Simulation summary

Zn on Hf's site near the interface of amorphous HfO2 on amorphous InGaZn4O7 (1.0 Å into the amorphous HfO2 from interface 2, at a site bonded to 7 O) was studied in DFT-HSE06 (remark: one site in one model; includes a wider rearrangement of the stack; involves a charge at which the stack's own anions bond to each other; not converged with the cell's size; this method missed its lab check; includes rebonding), where its mass-weighted atomic displacement on charge capture or emission, ΔQ (+2/0) equals 28.8 amu^½ Å. Within rev-vdW-DF2, the band of the C-C stretch of CH bonded to two C and Hf (mixed with the bend of CH bonded to two C and Hf; C-C stretch of CH3 bonded to C; the highest in wavenumber of 4 such; one mode per cell) at the reacting site after the step O-H* + Hf(MeCp)2Me(OMe) → O-Hf(MeCp)2(OMe)* + CH4 on hydroxylated α-Al2O3(0001), with 15.3 bridging OH per nm² (1.4 nm² cell) (remark: such values missed their lab check in r2SCAN+rVV10; the product may have lower forms) is found to have a harmonic frequency of 1489 1/cm. Mn at the Ir(111)/α-quartz SiO2(0001) coincidence interface with O-terminated SiO2 (one solute atom per 0.83 nm², matched at 13:4 surface cells, rotated by 13.9°, SiO2 strained by -0.4% and -0.4%) was studied in RPBE (remark: not checked against measurements; an idealized interface, with no sites tried inside the SiO2; the partner has distorted), where its lowest segregation energy, referenced to a substitutional site in bulk Ir (negative values favour segregation) equals -1.22 eV. Within HISS, S on O's site next to Zr on Si's site in α-quartz SiO2 in P3221 (net spin 1 μB at charge +3 and 0 μB at charge +2, in a metastable form at charge +3) (remark: it has rearranged away from the named sites; an unsure charge correction) is found to have a mass-weighted structural difference ΔQ = (Σ mi ΔR_i²)^½ between charge states +3 and +2 of 2.92 amu^½ Å and a largest single-atom relaxation between charge states +3 and +2 of 0.28 Å. TiAl in P4/mmm (L10 structure, in shear on (111) along [1-10], other stresses relaxed) was studied in DFT-r2SCAN (remark: run without spin, though a magnetic state lies lower at the highest stress), where its shortest Ti–Al bond length at peak stress among bonds present in the unstrained crystal equals 2.74 Å, its longest Ti-Al distance at maximum stress among pairs that are neighbours in the undeformed lattice equals 3.13 Å, its shortest Ti–Ti bond length at peak stress among bonds present in the unstrained crystal equals 2.75 Å, its largest separation of initially neighboring titanium atoms at the highest stress reached equals 2.81 Å, its shortest Al–Al bond length at peak stress among bonds present in the unstrained crystal equals 2.75 Å and its largest separation of initially neighboring aluminum atoms at the highest stress reached equals 2.81 Å. The reaction PH2* + H* → PH* + H2(g) (elimination from an adsorbed fragment; the group's H leaves with the other site's H) at the two atoms of one dimer (Ge-PH2 and Ge-H) on otherwise H-passivated Ge(001)-2×1 surface (2.56 nm² cell) was studied in HSE06-D3(BJ)//r²SCAN+rVV10 (remark: not checked against measurements; the path's product lies well above the lowest), where its reaction energy with products at infinite separation equals 2.13 eV, its reaction energy with products still adsorbed equals 2.07 eV and its ΔE_des of the gaseous product equals 0.05 eV. Within DD-PBE0 on HSE06 geometries, a defect pair of substitutional Al on the Hf site and substitutional Lu on the Hf site in monoclinic hafnia (charge -1, spin 1/2, about C1 symmetry, nucleus: Hf with 7 O at 2.07 to 2.21 Å, 3.17 Å from the atom with the most spin) (remark: this charge is never the stable one) is found to have an integrated spin magnetization in the atom's Voronoi volume of -0.005 electrons. the reaction AlH2(acac)* → AlH2* + acac* on Al-terminated NiAl(100) (acac: acetylacetonate) was studied in RPBE//rev-vdW-DF2, where its transition-state energy relative to the gas-phase reactant equals -1.23 eV. Within r²SCAN-D4/SMD//B3LYP-D4, the Br2-induced oxidation in water of the Al–P linkage in an AlCl2(H2O)–PH2 cluster representing AlP (3 further explicit waters, etchant at 1 mol/L, multistep oxidation) (remark: this method missed its lab check; rough, as its top isn't a saddle; the metal has fewer neighbors than in many solids, so may react far more easily than its film; the metal may hold too few waters; ωB97M-V's barriers on metals are below measured ones) is found to have a Δ‡G at 25 °C (greatest increase from the reactants or any preceding local minimum) of 8.4 kJ/mol and a log10 of the reaction rate per bond in 1/s from the Eyring equation at 25 °C with 1 M etchant of 11.3. Within DFT-r2SCAN, a defect pair of a N-site vacancy and a H interstitial in beta-silicon nitride (on the N site with 3 Si neighbours at a mean 1.73 Å, net spin 1 μB at charge +1 and 0 μB at charge 0, in a metastable form at charge 0) (remark: one charge is never the lowest (negative U); this method missed its lab check) is found to have a trap level Et − Ev (0/+) of 1.28 eV and a trap depth Ec − Et (0/+) of 3.71 eV. Within DFT-r2SCAN, C on Si's site next to Mg on Si's site in 4H-SiC in P63mc (4H polytype, charge +1, Cs symmetry, atom: the defect's C, with 3 C as neighbours) (remark: the ground state's spin is unsure) is found to have an on-site force constant along the stiffest axis (all other atoms fixed) of 42.2 eV/Å², a second-largest eigenvalue of the single-atom Hessian (all other atoms frozen) of 28.4 eV/Å² and an on-site force constant along the softest direction (all other atoms fixed) of 16.6 eV/Å². A defect pair of substitutional Sn and a single vacancy in cubic diamond (carbon) (charge -1, spin 1/2, about C2h symmetry, nucleus: Sn with 6 C at 2.08 to 2.09 Å, part of the defect, 2.09 Å from the atom with the most spin) was studied in DD-PBE0 on HSE06 geometries (remark: the isotropic part lacks core polarization), where its a_iso(¹¹⁹Sn) equals 851 MHz and its axial component b of the tin-119 hyperfine tensor (A∥ = A_iso + 2b) equals -16.4 MHz. bulk ZnO (P63mc) in which arsenic occupies 2.78% of the zinc positions (impurity density 1.2×10²¹ cm⁻³) (periodic array of neutral dopants, at the undoped r2SCAN lattice, site symmetry m, no spin-orbit coupling) was studied in LAK on r²SCAN geometries (remark: the same calculation in HSE06 missed its lab check; another form is close in energy, and other methods may prefer it), where its optical effective mass for E ∥ c (pure host, rigid bands, equal electron count) equals 0.458 m_e and its m*_opt ⊥ c (undoped host, rigid bands, same n) equals 0.475 m_e. Within DD-PBE0, amorphous indium tin oxide (In:Sn = 9:1 in atomic ratio) with interstitial hydrogen (153-atom sample no. 3, Fermi level at the conduction band minimum, against ½H2) (remark: a learned potential made the glass; the activation energy is too high, to judge by measurements on In-Ga-Zn oxides) is found to have a formation plus migration energy for long-range diffusion, from the lowest-energy site, charge state +1 of 0.04 eV. Within DFT-r2SCAN, an O atom (bonded to 2 Ga and 1 Zn; 2.90 Å from the defect) at an O vacancy (charge 0; the missing O was bonded to 1 In, 1 Ga and 1 Zn; nearest metals Ga at 1.6 Å, Zn at 1.8 Å, In at 2.5 Å, Zn at 3.2 Å and Ga at 3.3 Å) in amorphous 1:2:1 indium-gallium-zinc oxide (remark: not checked against measurements; a learned potential made the glass; with the core hole its sign may differ) is found to have an initial-state O 1s binding energy relative to the average for oxygen in the defect-free film of -0.27 eV and an initial-state oxygen 1s core-electron binding energy minus that of the same atom without the defect of -0.15 eV. A W atom (bonded to 2 O at 2.10 to 2.18 Å and 8 W at 2.66 to 3.21 Å; bonded to the added O; in the electrode's outer plane) at interstitial O (1.2 Å outside the electrode's outer plane) in a stack of W(110)/a-SiO2/W(110) stack with 1.8 extra O atoms per nm² was studied in DFT-r2SCAN (remark: one small model of the interface; the stack has a lower, rebuilt form), where its tungsten net charge from Bader partitioning of the ground-state density equals 0.63 e.